At the r²SCAN level, Zr4Hg (C2/m) shows a ρ of 8.289 g/cm³, an avg. NN distance r_NN of 3.053 angstrom, a cell parameter a of 10.95 angstrom, a b-axis length of 3.303 angstrom, a lattice constant c of 7.755 angstrom and a conventional unit-cell parameter β of 126.2 degrees.
At the HSE level, Cs2Ca2PAs (P21/m) shows a ρ of 3.453 g/cm³ and an avg. NN distance r_NN of 3.186 angstrom.
According to GGA-PBEsol, PtFe6Ni7 (No. 123) has a ρ of 10.00 g/cm³, an avg. NN distance r_NN of 2.483 angstrom, a cell parameter a of 2.518 angstrom, a lattice constant c of 24.65 angstrom and a ⟨d_NN⟩ (Pt site, 12-fold coordination) of 2.600 angstrom.
At the r²SCAN level, Cu3I2ClBr6 (No. 12) shows a ρ of 4.812 g/cm³, an avg. NN distance r_NN of 2.534 angstrom, a cell parameter a of 7.414 angstrom, a b-axis length of 11.15 angstrom, a lattice constant c of 8.809 angstrom and a conventional unit-cell parameter β of 114.6 degrees.
According to r²SCAN, Ir4Rh4Zn4MgAl3 (No. 111) has a ρ of 11.90 g/cm³, an avg. NN distance r_NN of 2.580 angstrom, a cell parameter a of 5.985 angstrom, a lattice constant c of 6.026 angstrom and a ⟨d_NN⟩ (Mg site, 14-fold coordination) of 2.788 angstrom.
At the r²SCAN level, Zr2Sn (I4/mcm) shows a ρ of 7.270 g/cm³, an avg. NN distance r_NN of 2.914 angstrom, a cell parameter a of 6.933 angstrom, a lattice constant c of 5.724 angstrom and a ⟨d_NN⟩ (Sn site, 10-fold coordination) of 2.975 angstrom.
At the r2SCAN+D3(BJ) level, VSn2S4Se2 (P-3m1) shows a ρ of 4.775 g/cm³, an avg. NN distance r_NN of 2.543 angstrom, a cell parameter a of 3.633 angstrom, a lattice constant c of 17.48 angstrom and a ⟨d_NN⟩ (V site, 6-fold coordination) of 2.438 angstrom.
According to r²SCAN, ordered Hg0.5Cd0.5Se0.5Te0.5 (No. 42) has a ρ of 6.692 g/cm³, an avg. NN distance r_NN of 2.718 angstrom, a cell parameter a of 9.019 angstrom, a b-axis length of 9.037 angstrom and a lattice constant c of 25.31 angstrom.
According to r²SCAN, Pt4P2O9 (Pnma) has a ρ of 8.682 g/cm³, an avg. NN distance r_NN of 1.683 angstrom, a cell parameter a of 7.868 angstrom, a b-axis length of 6.453 angstrom, a lattice constant c of 14.86 angstrom and a ⟨d_NN⟩ (Pt site, 5-fold coordination) of 2.265 angstrom.
According to HSE, Rb4AuI2Cl (No. 2) has a ρ of 3.687 g/cm³, an avg. NN distance r_NN of 3.532 angstrom, a cell parameter a of 10.16 angstrom, a b-axis length of 10.18 angstrom and a lattice constant c of 10.18 angstrom.
At the r²SCAN level, Mg2YSbO6 (R3) shows a ρ of 5.066 g/cm³, an avg. NN distance r_NN of 2.026 angstrom, a cell parameter a of 5.307 angstrom, a lattice constant c of 14.32 angstrom and a ⟨d_NN⟩ (Y site, 6-fold coordination) of 2.272 angstrom.
According to r²SCAN, Nb15Cr (Cmmm) has a ρ of 8.541 g/cm³, an avg. NN distance r_NN of 2.791 angstrom, a cell parameter a of 6.553 angstrom, a b-axis length of 9.256 angstrom, a lattice constant c of 9.268 angstrom and a ⟨d_NN⟩ (Cr site, 8-fold coordination) of 2.780 angstrom.
According to r²SCAN, BaCuZnGe2 (No. 119) has a ρ of 6.598 g/cm³, an avg. NN distance r_NN of 2.737 angstrom, a cell parameter a of 4.418 angstrom, a lattice constant c of 10.61 angstrom and a ⟨d_NN⟩ (Ba site, 16-fold coordination) of 3.425 angstrom.
At the r²SCAN level, ordered Ga0.75In0.25As (No. 156) shows a ρ of 5.348 g/cm³, an avg. NN distance r_NN of 2.479 angstrom, a cell parameter a of 4.073 angstrom, a lattice constant c of 13.48 angstrom and a ⟨d_NN⟩ (In site, 4-fold coordination) of 2.587 angstrom.
According to HSE, NaYIn2I6 (R3) has a ρ of 4.158 g/cm³, an avg. NN distance r_NN of 3.134 angstrom, a cell parameter a of 8.440 angstrom, a lattice constant c of 21.42 angstrom and a ⟨d_NN⟩ (Na site, 6-fold coordination) of 3.256 angstrom.
At the r²SCAN level, NaTiSe2 (No. 15) shows a ρ of 4.051 g/cm³, an avg. NN distance r_NN of 2.592 angstrom, a cell parameter a of 8.081 angstrom, a b-axis length of 8.659 angstrom, a lattice constant c of 6.453 angstrom and a conventional unit-cell parameter β of 123.8 degrees.
At the r²SCAN level, CsHfBr3 (P63/mmc) shows a ρ of 5.583 g/cm³, an avg. NN distance r_NN of 2.952 angstrom, a cell parameter a of 8.137 angstrom, a lattice constant c of 5.717 angstrom and a ⟨d_NN⟩ (Br site, 2-fold coordination) of 2.769 angstrom.
According to r²SCAN, TlSeO2F (No. 11) has a ρ of 5.655 g/cm³, an avg. NN distance r_NN of 1.939 angstrom, a cell parameter a of 4.577 angstrom, a b-axis length of 6.170 angstrom, a lattice constant c of 7.246 angstrom and a conventional unit-cell parameter β of 106.4 degrees.
At the r²SCAN level, Ti2IrPtNi2Zn2 (P-4m2) shows a ρ of 11.22 g/cm³, an avg. NN distance r_NN of 2.594 angstrom, a cell parameter a of 4.322 angstrom, a lattice constant c of 5.794 angstrom and a ⟨d_NN⟩ (Zn site, 8-fold coordination) of 2.602 angstrom.
When Cu2SiTe3 (cubic) is measured, the density is 5.47 g/cm³ (possibly tetragonal). According to r²SCAN, Cu2SiTe3 (No. 8) (Cm atomic arrangement) has a ρ of 5.681 g/cm³, an avg. NN distance r_NN of 2.526 angstrom, a cell parameter a of 7.340 angstrom, a b-axis length of 12.60 angstrom, a lattice constant c of 7.222 angstrom and a conventional unit-cell parameter β of 109.6 degrees.
According to GGA-PBEsol, Mg3HfIr8 (No. 156) has a ρ of 15.39 g/cm³, an avg. NN distance r_NN of 2.673 angstrom, a cell parameter a of 5.159 angstrom, a lattice constant c of 8.378 angstrom and a d_avg (Ir site to first-shell neighbours) of 2.698 angstrom.
Measurements on PbI2 (2H, P-3m1) find a density of 6.16 g/cm³. At the GGA-PBEsol level, PbI2 (No. 62) shows a ρ of 6.879 g/cm³, an avg. NN distance r_NN of 3.151 angstrom, a cell parameter a of 8.598 angstrom, a b-axis length of 4.926 angstrom, a lattice constant c of 10.51 angstrom and a d_avg (I site to first-shell neighbours) of 3.331 angstrom.
At the r²SCAN level, Au2CdGeSe2Te2 (Fmm2) shows a ρ of 7.151 g/cm³, an avg. NN distance r_NN of 2.566 angstrom, a cell parameter a of 8.697 angstrom, a b-axis length of 8.792 angstrom, a lattice constant c of 12.05 angstrom and a ⟨d_NN⟩ (Au site, 4-fold coordination) of 2.658 angstrom.
At the r²SCAN level, Rh3Cu2 (No. 166) shows a ρ of 11.10 g/cm³, an avg. NN distance r_NN of 2.583 angstrom, a cell parameter a of 2.664 angstrom and a ⟨d_NN⟩ (Cu site, 12-fold coordination) of 2.613 angstrom.
According to r²SCAN, W3NbAl2N2 (No. 156) has a ρ of 11.55 g/cm³, an avg. NN distance r_NN of 2.331 angstrom, a cell parameter a of 2.854 angstrom, a lattice constant c of 14.80 angstrom and a ⟨d_NN⟩ (W site, 3-fold coordination) of 2.176 angstrom.
According to r²SCAN, Zr2Si5C7 (R3m) has a ρ of 4.029 g/cm³, an avg. NN distance r_NN of 1.927 angstrom, a cell parameter a of 3.206 angstrom, a lattice constant c of 56.54 angstrom and a ⟨d_NN⟩ (Zr site, 4-fold coordination) of 2.131 angstrom.
According to GGA-PBEsol, CoPt3Al2 (No. 99) has a ρ of 14.25 g/cm³, an avg. NN distance r_NN of 2.533 angstrom, a cell parameter a of 2.821 angstrom, a lattice constant c of 10.22 angstrom and a ⟨d_NN⟩ (Pt site, 8-fold coordination) of 2.679 angstrom.
At the GGA-PBEsol level, Ni3Cd (No. 139) shows a ρ of 9.668 g/cm³, an avg. NN distance r_NN of 2.591 angstrom, a cell parameter a of 3.683 angstrom, a lattice constant c of 14.61 angstrom and a ⟨d_NN⟩ (Cd site, 12-fold coordination) of 2.597 angstrom.
According to r²SCAN, ordered HgS0.25Te0.75 (No. 215) (under biaxial strain of -1.5% in the (001) plane) has a ρ of 7.705 g/cm³, an avg. NN distance r_NN of 2.698 angstrom, a shortest S–X distance (X in the first shell) of 2.620 angstrom, a longest S bond length in the first coordination shell of 2.620 angstrom and a strain perpendicular to the (001) plane of 2.127 %.
Measurements on EuOBr (P4/nmm) find a density of 6.67 g/cm³. At the GGA-PBEsol level, EuOBr (No. 166) shows a ρ of 6.335 g/cm³, an avg. NN distance r_NN of 2.527 angstrom, a cell parameter a of 3.883 angstrom, a lattice constant c of 29.86 angstrom and a ⟨d_NN⟩ (Br site, 10-fold coordination) of 3.453 angstrom.
At the GGA-PBEsol level, Nb2WO8 (No. 8) shows a ρ of 5.370 g/cm³, an avg. NN distance r_NN of 1.848 angstrom, a cell parameter a of 21.04 angstrom, a b-axis length of 3.803 angstrom, a lattice constant c of 3.847 angstrom and a conventional unit-cell parameter β of 90.23 degrees.
At the r²SCAN level, PtAu4Cu3 (No. 47) shows a ρ of 16.14 g/cm³, an avg. NN distance r_NN of 2.721 angstrom, a cell parameter a of 3.789 angstrom, a b-axis length of 4.016 angstrom, a lattice constant c of 7.934 angstrom and a ⟨d_NN⟩ (Pt site, 12-fold coordination) of 2.788 angstrom.